DFT results

monoclinic InGa2Te4 in #6 was studied in r2SCAN+D3(BJ), where its average distance from the Te site to its first coordination shell equals 2.923 Å.